formula  symmetry  case  functional  remark  specific surface energy [J m-2]
(112)-oriented VW surface  Imma  -  DFT-r2SCAN  -  3.15
LiCa7Mg16F48  P1  (10-1) surface  DFT-r2SCAN  may be polar  0.58
Er2RhSi3  Fmmm  (102) surface  r²SCAN+rVV10  -  1.63
(01-11)-oriented BaAl2C2 surface  P-3m1  -  DFT-r2SCAN  -  0.66
(001)-oriented Li23N8H surface  Pmn21  -  DFT-r2SCAN  may be polar  1.34
(100)-oriented NaWS3 surface  P-1  -  r²SCAN+rVV10  -  0.28
(010)-oriented YZr3N5 surface  Cm  -  DFT-r2SCAN  -  2.23
Y2C3Te  C2/m  (20-3) surface  r²SCAN+rVV10  perhaps lowered by a distortion  0.68